According to harmonic transition-state theory on r2SCAN+rVV10//rev-vdW-DF2, the dissociation of adsorbed SiHCl3 into adsorbed SiCl3 and H on the Ni/Si-terminated NiSi(111) surface (remark: the same calculation in rev-vdW-DF2 missed its lab check on barriers) has a log10 of the forward rate constant in s⁻¹ (200 °C) of 9.1, a log10 of the forward rate constant in s⁻¹ (300 °C) of 9.6, a log10 of the forward rate constant in s⁻¹ (400 °C) of 9.9, a log10 of the backward rate constant in s⁻¹ (300 °C, per site at unit coverages) of -3.1 and a log10 of the reaction probability per collision from the gas (300 °C) of -3.0.

At the GGA-PBEsol level, Y-substituted polar orthorhombic ZrO2 with Y on 12.5% of cation sites and 3.12% of the O sites vacant to compensate it ((111) film, biaxial strain ε = +2%, one quasi-random cation arrangement in a Zr28Y4O62 cell) (remark: not checked against measurements; the polar phase is strongly distorted; a more distorted form of the stress-free polar phase is lower) shows a theoretical band gap (counting any defect levels) of 3.5 eV.

At the RPBE//rev-vdW-DF2 level, the reaction MoO(NH3)Cl2* → MoO(NH2)Cl2* + H* on Mo/N-terminated β-Mo2N(001) (remark: this method puts whole depositions too far uphill) shows a reaction energy (each species adsorbed separately) of -0.79 eV.

According to PBE0-D3(BJ)/SMD//B3LYP-D4, the aqueous-phase scission of the Si-O linkage by H2PO4⁻ in the Si(OSiH3)2(CH3)-OSiH3 cluster representing an organosilicate low-κ dielectric (3 additional explicit water molecules, 1 M etchant, associative mechanism) (remark: this method missed its lab check) has a Gibbs energy of the reactant complex relative to the separated reactants (25 °C) of 24.6 kJ/mol, a Gibbs energy of the first transition state relative to the separated reactants (Si-O forms, 25 °C) of 68.8 kJ/mol, a Gibbs energy of the intermediate relative to the separated reactants (adduct, 25 °C) of 59.6 kJ/mol, a Gibbs energy of the second transition state relative to the separated reactants (Si-O breaks and H transfer, 25 °C) of 74.7 kJ/mol and a Gibbs energy of the product complex relative to the separated reactants (25 °C) of 17.9 kJ/mol.

According to RPBE-D3//r2SCAN+rVV10, Co(CO)3(NO) adsorbed on the α-quartz SiO2 (0001) surface (9.7 geminal silanols nm⁻²) (associative (non-dissociative) adsorption at 0.70 nm⁻²) (remark: the same calculation in r2SCAN+rVV10 missed its lab check) has an adsorption energy (negative if bound) of -0.39 eV.

According to r2SCAN + T-matrix and Boltzmann transport, H on Ge's site in diamond-cubic Ge (Fd-3m) (charge -3, H relaxed off the site, like an interstitial beside a vacancy, no free-carrier scattering, 1e20 defects/cm³) (remark: this method missed its lab check on dopants that give free carriers; rough, as its electronic state depends on the k-points; rough, as an atom is too loosely held to be harmonic; sensitive to a small gap between the defect's levels) has a mean phonon-defect scattering rate from the mass change alone (0.5 THz) of 0.010 ns⁻¹, a mean phonon-defect scattering rate from the mass change alone (1 THz) of 0.16 ns⁻¹, a mean phonon-defect scattering rate from the mass change alone (1.5 THz) of 0.89 ns⁻¹, a mean phonon-defect scattering rate from the mass change alone (2 THz) of 4.9 ns⁻¹, a mean phonon-defect scattering rate from the mass change alone (3 THz) of 33 ns⁻¹ and a mean phonon-defect scattering rate from the mass change alone (4 THz) of 54 ns⁻¹.

According to r2SCAN on r2SCAN+rVV10 geometries, the reaction Si-CH3 + HCl → Si-Cl + CH4 of one molecule with one Si-CH3 bond in hydrogenated amorphous silicon carbide (a-SiC:H, 42 at.% H, Si40C44H60 cell) (at one 1.88 Å bond picked for a low transition state and as typical, with the attacked Si bonded to 4 C, and the leaving C to 3 H and 1 Si at angles of 106°, 108° and 120° to the bond) (remark: not checked against measurements; the glass is a bond-switching model) has an energy of the molecule beside the bond before it reacts (relative to the free gas and the empty glass) of 0.58 eV.

At the r2SCAN on HSE06 geometries level, hafnium-site cobalt in monoclinic HfO2 (P21/c) (charge +1, spin 1, about C1 symmetry, nucleus: O with 1 Co at 1.97 Å and 2 Hf at 2.36 to 2.37 Å, 1.97 Å from the atom with the most spin) (remark: a lower, rearranged state exists; the ground state is unsure) shows a quadrupole coupling eQVzz/h of ¹⁷O of -10.8 MHz and a net spin on the atom (in its Voronoi cell) of 0.777 electrons.